Simulation summary

With MACE-MPA-0 (machine-learned potential), we obtain for LaZrCo2Ga2 (#164) a bulk modulus of 77 GPa.